First-principles data

According to PBEsol with a finer k-mesh on r2SCAN+rVV10 geometries, a shorted capacitor of wurtzite Al0.67Sc0.33N (0001) between Al(111) electrodes (8 cation planes thick, ordered alloy with zigzag chains of the rarer cation, fcc Al strained to fit the film, abrupt single-domain model, with 1/3 N removed and 1/3 O added for each outermost cation at its top interface) (remark: not checked against measurements; an electrode reconstructed) has a Eup − E_down per unit area of 0.23 J/m². At the PBEsol with a finer k-mesh on r2SCAN+rVV10 geometries level, a shorted metal-ferroelectric-metal structure of Pca2_1 Hf0.5Zr0.5O2(111) with Ru(0001) as top and bottom electrodes (6 cation planes thick, ordered alloy, hcp Ru strained to fit the film, abrupt single-domain model, polarization counted from cubic fluorite, with 1 O removed for each outermost cation at its top interface) (remark: not checked against measurements) shows a Eup − E_down per unit area of 0.25 J/m². At the PBEsol with a finer k-mesh on r2SCAN+rVV10 geometries level, a shorted capacitor of polar (Pca21) Hf0.5Zr0.5O2 (001) between Mo(110) electrodes (8 cation planes thick, ordered alloy, bcc Mo strained to fit the film, single domain, polarization counted from cubic fluorite, with Si in place of all the outermost cations at its top interface) (remark: not checked against measurements; an interface reacted) shows a Eup − E_down per unit area of 0.14 J/m².